First-principles data

According to r²SCAN, a neutral Sc-on-Pt antisite in trigonal CaScPt$_2$Ga$_2$ (P-3m1) (36-atom cell) has an electronic density of states near the Fermi level (within about 0.4 eV) of 0.556 states/eV per atom. According to PBEsol, tetragonal La$_2$PoTe (P4/mmm) has an electronic density of states near the Fermi level (within about 0.4 eV) of 0.698 states/eV per atom and a ΔH$_{mix}$ relative to LaPo (Fm-3m) and LaTe (Fm-3m) of 8.020 meV/atom.